Relaxed structures from a DFT study of interstitial H at the 1/2⟨110⟩ 60° dislocation in Pt (Fm-3m)

They can include metastable forms and reference structures, such as a clean host or a free molecule. Learned potentials proposed many of the starting structures, and made any amorphous part.

The defect in the perfect supercell (HPt243), relaxed in PBEsol with the first 27 atoms held:
244
Lattice="21.6026 0 1.3858 12.0015 20.3671 1.3858 0 0 8.3149" pbc="T T T"
Pt 5.601 4.526 1.386
Pt 6.401 2.263 2.772
Pt 3.2 4.526 2.772
Pt 8.001 4.526 2.772
Pt 16.002 9.052 2.772
Pt 20.803 9.052 2.772
Pt 17.602 11.315 2.772
Pt 5.601 4.526 4.157
Pt 21.603 6.789 4.157
Pt 18.402 9.052 4.157
Pt 6.401 2.263 5.543
Pt 3.2 4.526 5.543
Pt 8.001 4.526 5.543
Pt 16.002 9.052 5.543
Pt 20.803 9.052 5.543
Pt 17.602 11.315 5.543
Pt 5.601 4.526 6.929
Pt 21.603 6.789 6.929
Pt 18.402 9.052 6.929
Pt 6.401 2.263 8.315
Pt 3.2 4.526 8.315
Pt 8.001 4.526 8.315
Pt 16.002 9.052 8.315
Pt 20.803 9.052 8.315
Pt 17.602 11.315 8.315
Pt 21.603 6.789 9.701
Pt 18.402 9.052 9.701
Pt 2.403 0.002 1.385
Pt 7.201 0.001 1.385
Pt 12 0.002 1.384
Pt 16.802 0.013 1.385
Pt 4.002 2.264 1.386
Pt 8.801 2.264 1.385
Pt 13.6 2.268 1.385
Pt 18.404 2.269 1.385
Pt 10.401 4.526 1.385
Pt 15.202 4.53 1.385
Pt 7.201 6.787 1.385
Pt 12.002 6.789 1.385
Pt 16.803 6.791 1.385
Pt 8.801 9.048 1.385
Pt 13.602 9.052 1.385
Pt 10.403 11.31 1.385
Pt 15.203 11.315 1.386
Pt 12.005 13.576 1.385
Pt 13.609 15.842 1.385
Pt 0.003 0.001 2.771
Pt 4.802 0.001 2.771
Pt 9.6 0.001 2.77
Pt 14.398 0.011 2.773
Pt 19.208 0.008 2.771
Pt 1.601 2.264 2.771
Pt 11.2 2.264 2.77
Pt 16.002 2.27 2.771
Pt 20.804 2.266 2.771
Pt 12.801 4.528 2.771
Pt 17.603 4.529 2.771
Pt 22.403 4.527 2.772
Pt 4.8 6.788 2.771
Pt 9.601 6.787 2.771
Pt 14.402 6.79 2.771
Pt 19.203 6.79 2.771
Pt 24.003 6.788 2.772
Pt 6.4 9.049 2.771
Pt 11.202 9.05 2.771
Pt 25.602 9.049 2.771
Pt 8.002 11.308 2.771
Pt 12.803 11.314 2.771
Pt 22.401 11.313 2.771
Pt 27.202 11.309 2.771
Pt 9.607 13.567 2.776
Pt 14.404 13.577 2.771
Pt 19.201 13.577 2.771
Pt 23.997 13.575 2.771
Pt 28.805 13.565 2.771
Pt 11.218 15.84 2.777
Pt 16.005 15.842 2.771
Pt 20.799 15.84 2.771
Pt 25.588 15.838 2.77
Pt 30.457 15.821 2.773
H 28.807 16.659 2.76
Pt 12.809 18.107 2.771
Pt 17.604 18.105 2.771
Pt 22.399 18.105 2.77
Pt 27.177 18.132 2.77
Pt 32.017 18.111 2.771
Pt 2.402 0.001 4.157
Pt 7.201 0.001 4.157
Pt 11.998 0.003 4.156
Pt 16.799 0.01 4.159
Pt 4.001 2.264 4.157
Pt 8.8 2.264 4.157
Pt 13.6 2.268 4.156
Pt 18.403 2.267 4.157
Pt 10.401 4.526 4.157
Pt 15.202 4.529 4.157
Pt 20.003 4.527 4.157
Pt 7.2 6.787 4.157
Pt 12.002 6.789 4.156
Pt 16.802 6.79 4.157
Pt 8.802 9.048 4.157
Pt 13.602 9.051 4.157
Pt 23.203 9.051 4.157
Pt 10.404 11.309 4.157
Pt 15.203 11.314 4.157
Pt 20.002 11.314 4.157
Pt 24.801 11.311 4.157
Pt 12.007 13.574 4.158
Pt 16.803 13.578 4.157
Pt 21.599 13.576 4.157
Pt 26.396 13.569 4.156
Pt 13.609 15.841 4.158
Pt 18.402 15.841 4.156
Pt 23.195 15.84 4.156
Pt 27.98 15.822 4.195
Pt 15.205 18.106 4.157
Pt 20.001 18.105 4.156
Pt 24.795 18.105 4.158
Pt 29.616 18.13 4.175
Pt 0.003 0.001 5.542
Pt 4.802 0.001 5.543
Pt 9.6 0.001 5.542
Pt 14.396 0.008 5.542
Pt 19.203 0 5.543
Pt 1.601 2.264 5.543
Pt 11.2 2.264 5.542
Pt 16.001 2.269 5.542
Pt 20.803 2.263 5.543
Pt 12.801 4.527 5.542
Pt 17.603 4.529 5.542
Pt 22.403 4.526 5.543
Pt 4.8 6.788 5.543
Pt 9.601 6.787 5.543
Pt 14.402 6.79 5.542
Pt 19.203 6.79 5.543
Pt 24.003 6.788 5.543
Pt 6.4 9.049 5.543
Pt 11.202 9.05 5.542
Pt 25.603 9.05 5.543
Pt 8.004 11.307 5.542
Pt 12.804 11.313 5.543
Pt 22.402 11.314 5.543
Pt 27.203 11.312 5.543
Pt 9.607 13.572 5.543
Pt 14.405 13.576 5.543
Pt 19.201 13.577 5.543
Pt 23.999 13.576 5.543
Pt 28.809 13.567 5.546
Pt 11.211 15.838 5.543
Pt 16.005 15.841 5.543
Pt 20.799 15.84 5.542
Pt 25.588 15.842 5.546
Pt 30.414 15.837 5.55
Pt 12.807 18.105 5.543
Pt 17.603 18.105 5.542
Pt 22.398 18.105 5.542
Pt 27.196 18.113 5.547
Pt 32.012 18.104 5.545
Pt 2.403 0.002 6.928
Pt 7.201 0.001 6.928
Pt 11.998 0.003 6.928
Pt 16.799 0.01 6.926
Pt 4.002 2.264 6.929
Pt 8.8 2.264 6.929
Pt 13.6 2.268 6.928
Pt 18.403 2.267 6.928
Pt 10.401 4.526 6.928
Pt 15.202 4.529 6.928
Pt 20.003 4.527 6.928
Pt 7.2 6.787 6.929
Pt 12.002 6.789 6.928
Pt 16.802 6.791 6.928
Pt 8.801 9.048 6.928
Pt 13.602 9.052 6.929
Pt 23.203 9.051 6.929
Pt 10.404 11.31 6.928
Pt 15.203 11.314 6.929
Pt 20.002 11.314 6.929
Pt 24.803 11.314 6.928
Pt 12.007 13.575 6.928
Pt 16.803 13.578 6.929
Pt 21.6 13.576 6.928
Pt 26.402 13.577 6.928
Pt 13.61 15.841 6.928
Pt 18.402 15.841 6.928
Pt 23.193 15.841 6.927
Pt 28.002 15.841 6.928
Pt 15.205 18.106 6.928
Pt 20.001 18.105 6.928
Pt 24.795 18.108 6.927
Pt 29.603 18.104 6.929
Pt 0.006 0.004 8.314
Pt 4.802 0.002 8.314
Pt 9.6 0.001 8.314
Pt 14.398 0.011 8.31
Pt 19.208 0.008 8.314
Pt 1.602 2.265 8.314
Pt 11.2 2.264 8.314
Pt 16.002 2.27 8.314
Pt 20.804 2.266 8.314
Pt 12.801 4.528 8.314
Pt 17.603 4.53 8.314
Pt 22.403 4.527 8.315
Pt 4.8 6.788 8.314
Pt 9.601 6.788 8.314
Pt 14.402 6.79 8.314
Pt 19.203 6.79 8.314
Pt 24.003 6.788 8.315
Pt 6.4 9.049 8.314
Pt 11.202 9.05 8.314
Pt 25.603 9.05 8.314
Pt 8.002 11.308 8.314
Pt 12.803 11.314 8.315
Pt 22.402 11.313 8.314
Pt 27.203 11.311 8.313
Pt 9.607 13.568 8.31
Pt 14.404 13.577 8.315
Pt 19.201 13.577 8.314
Pt 23.999 13.576 8.313
Pt 28.808 13.567 8.311
Pt 11.218 15.841 8.309
Pt 16.005 15.841 8.314
Pt 20.799 15.84 8.314
Pt 25.587 15.841 8.308
Pt 30.412 15.837 8.309
Pt 12.809 18.107 8.314
Pt 17.604 18.105 8.314
Pt 22.398 18.105 8.313
Pt 27.194 18.113 8.308
Pt 32.012 18.104 8.313
Pt 20.003 4.528 9.7
Pt 23.203 9.051 9.7
Pt 20.001 11.314 9.7
Pt 24.801 11.311 9.7
Pt 16.802 13.578 9.7
Pt 21.599 13.576 9.7
Pt 26.396 13.568 9.7
Pt 18.402 15.841 9.7
Pt 23.195 15.839 9.699
Pt 27.977 15.823 9.661
Pt 15.206 18.106 9.7
Pt 20.002 18.105 9.7
Pt 24.795 18.105 9.697
Pt 29.616 18.131 9.681

The defect in the perfect supercell (HPt243), relaxed in PBEsol with the first 33 atoms held:
244
Lattice="21.6026 0 1.3858 12.0015 20.3671 1.3858 0 0 8.3149" pbc="T T T"
Pt 7.201 6.789 1.386
Pt 13.602 9.052 1.386
Pt 8.001 4.526 2.772
Pt 4.801 6.789 2.772
Pt 9.601 6.789 2.772
Pt 25.603 9.052 2.772
Pt 17.602 11.315 2.772
Pt 22.403 11.315 2.772
Pt 19.202 13.578 2.772
Pt 7.201 6.789 4.157
Pt 13.602 9.052 4.157
Pt 23.203 9.052 4.157
Pt 20.002 11.315 4.157
Pt 8.001 4.526 5.543
Pt 4.801 6.789 5.543
Pt 9.601 6.789 5.543
Pt 25.603 9.052 5.543
Pt 17.602 11.315 5.543
Pt 22.403 11.315 5.543
Pt 19.202 13.578 5.543
Pt 7.201 6.789 6.929
Pt 13.602 9.052 6.929
Pt 23.203 9.052 6.929
Pt 20.002 11.315 6.929
Pt 8.001 4.526 8.315
Pt 4.801 6.789 8.315
Pt 9.601 6.789 8.315
Pt 25.603 9.052 8.315
Pt 17.602 11.315 8.315
Pt 22.403 11.315 8.315
Pt 19.202 13.578 8.315
Pt 23.203 9.052 9.701
Pt 20.002 11.315 9.701
Pt 0.01 0 0.004
Pt 2.406 0.001 1.387
Pt 7.201 0 1.387
Pt 11.995 0.001 1.387
Pt 16.796 0.007 1.392
Pt 4.002 2.265 1.387
Pt 8.8 2.264 1.386
Pt 13.597 2.267 1.387
Pt 18.4 2.27 1.388
Pt 5.601 4.527 1.386
Pt 10.4 4.527 1.386
Pt 15.199 4.533 1.387
Pt 12.001 6.789 1.386
Pt 16.802 6.793 1.386
Pt 8.801 9.05 1.386
Pt 10.402 11.31 1.386
Pt 15.203 11.315 1.386
Pt 12.004 13.573 1.387
Pt 13.606 15.838 1.387
Pt 0.01 0 2.77
Pt 4.803 0.001 2.772
Pt 9.599 0 2.772
Pt 14.395 0.004 2.772
Pt 19.203 -0.001 2.772
Pt 1.603 2.265 2.772
Pt 6.402 2.264 2.772
Pt 11.199 2.264 2.772
Pt 15.997 2.271 2.771
Pt 20.803 2.263 2.772
Pt 3.201 4.527 2.772
Pt 12.799 4.528 2.772
Pt 17.601 4.531 2.772
Pt 22.403 4.527 2.772
Pt 14.401 6.792 2.772
Pt 19.203 6.791 2.772
Pt 24.003 6.789 2.772
Pt 6.4 9.051 2.772
Pt 11.202 9.05 2.772
Pt 16.002 9.053 2.772
Pt 20.803 9.053 2.772
Pt 8.001 11.311 2.772
Pt 12.803 11.313 2.772
Pt 27.203 11.313 2.772
Pt 9.604 13.568 2.773
Pt 14.404 13.576 2.772
Pt 24.002 13.577 2.772
Pt 28.803 13.573 2.773
Pt 11.208 15.834 2.773
Pt 16.004 15.84 2.772
Pt 20.802 15.84 2.772
Pt 25.6 15.84 2.773
Pt 30.41 15.825 2.778
Pt 12.811 18.101 2.773
Pt 17.604 18.104 2.772
Pt 22.399 18.103 2.772
Pt 27.192 18.105 2.775
Pt 32.016 18.098 2.779
Pt 2.407 0.002 4.158
Pt 7.202 0.001 4.158
Pt 11.996 0 4.157
Pt 16.795 0.008 4.151
Pt 4.003 2.265 4.158
Pt 8.801 2.263 4.158
Pt 13.597 2.267 4.157
Pt 18.4 2.271 4.156
Pt 5.602 4.527 4.158
Pt 10.4 4.527 4.158
Pt 15.199 4.533 4.157
Pt 20.003 4.529 4.157
Pt 12.001 6.789 4.158
Pt 16.802 6.793 4.157
Pt 21.604 6.79 4.158
Pt 8.801 9.05 4.158
Pt 18.403 9.053 4.157
Pt 10.402 11.31 4.158
Pt 15.202 11.315 4.158
Pt 24.803 11.315 4.158
Pt 12.004 13.574 4.159
Pt 16.803 13.578 4.158
Pt 21.602 13.577 4.158
Pt 26.403 13.578 4.158
Pt 13.606 15.838 4.159
Pt 18.403 15.841 4.158
Pt 23.201 15.839 4.158
Pt 28.003 15.839 4.158
Pt 15.207 18.104 4.159
Pt 20.002 18.104 4.158
Pt 24.796 18.104 4.158
Pt 29.605 18.102 4.159
Pt 0.012 0.004 5.544
Pt 4.804 0.002 5.544
Pt 9.6 0 5.544
Pt 14.39 0.002 5.539
Pt 19.223 0.021 5.525
Pt 1.605 2.267 5.544
Pt 6.402 2.264 5.544
Pt 11.2 2.264 5.544
Pt 15.996 2.279 5.537
Pt 20.809 2.271 5.544
Pt 3.202 4.528 5.544
Pt 12.8 4.528 5.544
Pt 17.602 4.534 5.543
Pt 22.405 4.529 5.544
Pt 14.401 6.792 5.543
Pt 19.203 6.793 5.543
Pt 24.004 6.79 5.543
Pt 6.4 9.051 5.543
Pt 11.202 9.05 5.543
Pt 16.002 9.054 5.543
Pt 20.803 9.053 5.543
Pt 8.001 11.311 5.544
Pt 12.803 11.313 5.544
Pt 27.203 11.314 5.543
Pt 9.603 13.569 5.544
Pt 14.403 13.577 5.544
Pt 24.002 13.577 5.544
Pt 28.803 13.573 5.543
Pt 11.206 15.833 5.542
Pt 16.004 15.841 5.544
Pt 20.802 15.84 5.544
Pt 25.6 15.84 5.543
Pt 30.409 15.826 5.541
Pt 12.813 18.104 5.542
Pt 17.604 18.104 5.544
Pt 22.399 18.103 5.544
Pt 27.192 18.105 5.541
Pt 32.015 18.099 5.54
Pt 2.407 0.002 6.93
Pt 7.202 0.001 6.93
Pt 11.997 0 6.93
Pt 16.766 0.044 6.928
Pt 4.003 2.265 6.93
Pt 8.801 2.264 6.929
Pt 13.599 2.265 6.929
Pt 18.405 2.278 6.929
Pt 5.602 4.527 6.929
Pt 10.401 4.526 6.929
Pt 15.2 4.533 6.929
Pt 20.005 4.533 6.93
Pt 12.001 6.789 6.929
Pt 16.802 6.794 6.929
Pt 21.604 6.792 6.93
Pt 8.801 9.05 6.929
Pt 18.403 9.054 6.929
Pt 10.402 11.311 6.929
Pt 15.202 11.315 6.929
Pt 24.802 11.314 6.929
Pt 12.003 13.574 6.93
Pt 16.803 13.578 6.929
Pt 21.601 13.577 6.929
Pt 26.401 13.574 6.93
Pt 13.604 15.84 6.93
Pt 18.402 15.841 6.93
Pt 23.2 15.839 6.93
Pt 27.998 15.831 6.93
Pt 15.207 18.105 6.93
Pt 20.002 18.104 6.93
Pt 24.796 18.102 6.929
Pt 29.595 18.075 6.893
Pt 4.804 0.001 8.316
Pt 9.599 0 8.315
Pt 14.39 0.001 8.32
Pt 19.223 0.019 8.334
Pt 1.603 2.265 8.316
Pt 6.402 2.264 8.315
Pt 11.2 2.264 8.315
Pt 15.996 2.278 8.32
Pt 20.808 2.271 8.316
Pt 3.201 4.527 8.316
Pt 12.8 4.528 8.315
Pt 17.602 4.534 8.316
Pt 22.405 4.529 8.316
Pt 14.401 6.792 8.315
Pt 19.203 6.793 8.316
Pt 24.004 6.79 8.315
Pt 6.4 9.051 8.315
Pt 11.202 9.05 8.315
Pt 16.002 9.054 8.315
Pt 20.803 9.053 8.315
Pt 8.001 11.311 8.316
Pt 12.803 11.313 8.315
Pt 27.203 11.312 8.315
Pt 9.603 13.569 8.316
Pt 14.403 13.577 8.315
Pt 24.001 13.576 8.315
Pt 28.802 13.571 8.316
Pt 11.206 15.833 8.319
Pt 16.004 15.841 8.316
Pt 20.801 15.84 8.316
Pt 25.598 15.838 8.316
Pt 30.407 15.825 8.316
Pt 12.813 18.104 8.319
Pt 17.604 18.104 8.316
Pt 22.4 18.103 8.316
Pt 27.191 18.1 8.316
Pt 32.04 18.088 8.317
H 30.108 19.134 8.32
Pt 20.003 4.529 9.702
Pt 21.604 6.79 9.701
Pt 18.403 9.053 9.701
Pt 24.802 11.314 9.701
Pt 16.803 13.578 9.701
Pt 21.602 13.577 9.701
Pt 26.401 13.574 9.701
Pt 18.402 15.841 9.701
Pt 23.2 15.839 9.701
Pt 27.997 15.831 9.701
Pt 15.207 18.104 9.702
Pt 20.002 18.104 9.701
Pt 24.796 18.102 9.702
Pt 29.595 18.072 9.741

The defect in the perfect supercell (HPt243), relaxed in PBEsol with the first 33 atoms held:
244
Lattice="21.6026 0 1.3858 12.0015 20.3671 1.3858 0 0 8.3149" pbc="T T T"
Pt 4.001 2.263 1.386
Pt 10.401 4.526 1.386
Pt 16.802 6.789 1.386
Pt 6.401 2.263 2.772
Pt 3.2 4.526 2.772
Pt 22.403 4.526 2.772
Pt 14.402 6.789 2.772
Pt 19.202 6.789 2.772
Pt 17.602 11.315 2.772
Pt 4.001 2.263 4.157
Pt 10.401 4.526 4.157
Pt 16.802 6.789 4.157
Pt 21.603 6.789 4.157
Pt 18.402 9.052 4.157
Pt 6.401 2.263 5.543
Pt 3.2 4.526 5.543
Pt 22.403 4.526 5.543
Pt 14.402 6.789 5.543
Pt 19.202 6.789 5.543
Pt 17.602 11.315 5.543
Pt 4.001 2.263 6.929
Pt 10.401 4.526 6.929
Pt 16.802 6.789 6.929
Pt 21.603 6.789 6.929
Pt 18.402 9.052 6.929
Pt 6.401 2.263 8.315
Pt 3.2 4.526 8.315
Pt 22.403 4.526 8.315
Pt 14.402 6.789 8.315
Pt 19.202 6.789 8.315
Pt 17.602 11.315 8.315
Pt 21.603 6.789 9.701
Pt 18.402 9.052 9.701
Pt 2.404 0.003 1.384
Pt 7.202 0.001 1.383
Pt 12 0.003 1.381
Pt 16.803 0.004 1.381
Pt 8.801 2.263 1.384
Pt 13.601 2.268 1.383
Pt 18.403 2.265 1.383
Pt 5.6 4.523 1.385
Pt 15.202 4.528 1.384
Pt 7.201 6.781 1.384
Pt 12.003 6.789 1.385
Pt 8.803 9.038 1.383
Pt 13.602 9.052 1.385
Pt 10.401 11.312 1.382
Pt 15.202 11.315 1.385
Pt 12.004 13.579 1.382
Pt 13.615 15.844 1.382
Pt 0.001 0.001 2.769
Pt 4.802 0.001 2.77
Pt 9.6 0.001 2.768
Pt 14.399 0.009 2.765
Pt 19.204 0.005 2.768
Pt 1.601 2.264 2.771
Pt 11.2 2.265 2.769
Pt 16.003 2.267 2.768
Pt 20.803 2.265 2.77
Pt 8.001 4.523 2.771
Pt 12.801 4.528 2.77
Pt 17.603 4.527 2.771
Pt 4.799 6.785 2.771
Pt 9.602 6.784 2.771
Pt 24.001 6.787 2.771
Pt 6.399 9.039 2.771
Pt 25.596 9.043 2.769
Pt 11.203 9.05 2.769
Pt 16.002 9.052 2.771
Pt 20.801 9.051 2.771
Pt 8.008 11.284 2.778
Pt 12.802 11.315 2.768
Pt 22.4 11.313 2.769
Pt 27.189 11.285 2.767
Pt 28.804 13.474 2.767
Pt 9.608 13.572 2.771
Pt 14.404 13.577 2.768
Pt 19.201 13.577 2.769
Pt 23.999 13.575 2.766
H 28.817 15.265 2.752
Pt 11.232 15.844 2.777
Pt 16.007 15.842 2.769
Pt 20.799 15.84 2.767
Pt 25.589 15.841 2.764
Pt 30.501 15.874 2.767
Pt 12.813 18.11 2.769
Pt 17.605 18.105 2.768
Pt 22.401 18.105 2.766
Pt 27.198 18.116 2.764
Pt 32.027 18.126 2.767
Pt 24.798 18.108 4.149
Pt 2.401 0.001 4.155
Pt 7.201 0.001 4.155
Pt 11.998 0.005 4.151
Pt 16.802 0.006 4.153
Pt 8.801 2.263 4.156
Pt 13.601 2.269 4.153
Pt 18.404 2.264 4.155
Pt 5.6 4.524 4.157
Pt 15.203 4.528 4.156
Pt 20.003 4.527 4.157
Pt 7.201 6.784 4.157
Pt 12.003 6.789 4.156
Pt 8.805 9.041 4.157
Pt 13.603 9.052 4.156
Pt 23.2 9.05 4.156
Pt 10.405 11.311 4.156
Pt 15.203 11.314 4.156
Pt 20.001 11.313 4.156
Pt 24.799 11.311 4.154
Pt 12.006 13.575 4.156
Pt 16.802 13.577 4.155
Pt 21.599 13.575 4.153
Pt 26.396 13.572 4.152
Pt 13.612 15.841 4.157
Pt 18.402 15.841 4.154
Pt 23.193 15.84 4.151
Pt 27.959 15.872 4.215
Pt 15.206 18.106 4.155
Pt 20.002 18.105 4.153
Pt 29.606 18.112 4.152
Pt 0.001 0.001 5.54
Pt 4.802 0.001 5.541
Pt 9.6 0.002 5.54
Pt 14.396 0.017 5.537
Pt 19.202 -0.002 5.539
Pt 1.601 2.264 5.542
Pt 11.2 2.265 5.541
Pt 16.003 2.269 5.54
Pt 20.803 2.263 5.542
Pt 8.001 4.524 5.543
Pt 12.801 4.528 5.542
Pt 17.603 4.527 5.542
Pt 4.8 6.788 5.542
Pt 9.603 6.785 5.542
Pt 24.002 6.789 5.543
Pt 6.401 9.049 5.54
Pt 11.205 9.05 5.541
Pt 16.003 9.052 5.543
Pt 20.802 9.051 5.543
Pt 25.602 9.051 5.541
Pt 8.004 11.308 5.539
Pt 12.805 11.313 5.541
Pt 22.401 11.313 5.541
Pt 27.204 11.312 5.538
Pt 9.603 13.576 5.539
Pt 14.405 13.576 5.54
Pt 19.2 13.576 5.54
Pt 23.997 13.576 5.538
Pt 28.806 13.572 5.54
Pt 11.209 15.839 5.539
Pt 16.006 15.841 5.54
Pt 20.797 15.84 5.538
Pt 25.575 15.846 5.543
Pt 30.41 15.84 5.54
Pt 12.804 18.105 5.539
Pt 17.604 18.105 5.54
Pt 22.397 18.106 5.537
Pt 27.189 18.128 5.543
Pt 32.005 18.103 5.538
Pt 2.404 0.003 6.926
Pt 7.202 0.001 6.927
Pt 11.998 0.005 6.925
Pt 16.802 0.007 6.923
Pt 8.801 2.263 6.928
Pt 13.601 2.269 6.926
Pt 18.404 2.265 6.926
Pt 5.6 4.524 6.928
Pt 15.203 4.529 6.928
Pt 20.003 4.527 6.928
Pt 7.201 6.784 6.927
Pt 12.003 6.789 6.928
Pt 8.805 9.042 6.923
Pt 13.604 9.052 6.928
Pt 23.203 9.052 6.927
Pt 10.405 11.311 6.924
Pt 15.203 11.314 6.928
Pt 20.002 11.313 6.928
Pt 24.804 11.316 6.925
Pt 12.007 13.575 6.924
Pt 16.802 13.577 6.927
Pt 21.597 13.575 6.925
Pt 26.401 13.58 6.922
Pt 13.612 15.841 6.923
Pt 18.402 15.841 6.926
Pt 23.185 15.841 6.922
Pt 27.993 15.847 6.92
Pt 15.206 18.106 6.925
Pt 20.001 18.105 6.925
Pt 24.789 18.114 6.921
Pt 29.6 18.104 6.923
Pt 0.006 0.009 8.312
Pt 4.803 0.002 8.313
Pt 9.601 0.001 8.311
Pt 14.399 0.01 8.31
Pt 19.205 0.005 8.31
Pt 1.602 2.266 8.314
Pt 11.201 2.265 8.313
Pt 16.003 2.267 8.312
Pt 20.803 2.266 8.313
Pt 8.001 4.523 8.314
Pt 12.801 4.528 8.314
Pt 17.603 4.527 8.314
Pt 4.799 6.785 8.313
Pt 9.602 6.784 8.313
Pt 24.002 6.789 8.314
Pt 6.399 9.039 8.31
Pt 11.203 9.05 8.313
Pt 16.003 9.052 8.315
Pt 20.802 9.051 8.314
Pt 25.602 9.051 8.312
Pt 8.007 11.284 8.301
Pt 12.802 11.315 8.313
Pt 22.401 11.313 8.312
Pt 27.204 11.312 8.31
Pt 9.607 13.573 8.307
Pt 14.404 13.577 8.312
Pt 19.2 13.576 8.312
Pt 23.996 13.576 8.308
Pt 28.805 13.573 8.307
Pt 11.232 15.844 8.3
Pt 16.007 15.842 8.311
Pt 20.797 15.84 8.311
Pt 25.573 15.846 8.297
Pt 30.408 15.84 8.307
Pt 12.813 18.11 8.309
Pt 17.605 18.105 8.311
Pt 22.398 18.106 8.31
Pt 27.188 18.131 8.297
Pt 32.006 18.103 8.31
Pt 27.953 15.875 9.623
Pt 20.003 4.528 9.7
Pt 23.2 9.05 9.698
Pt 20.001 11.313 9.699
Pt 24.799 11.311 9.695
Pt 16.802 13.577 9.699
Pt 21.599 13.576 9.697
Pt 26.395 13.573 9.692
Pt 18.402 15.841 9.697
Pt 23.193 15.84 9.695
Pt 15.209 18.108 9.697
Pt 20.002 18.105 9.697
Pt 24.798 18.108 9.694
Pt 29.606 18.112 9.693
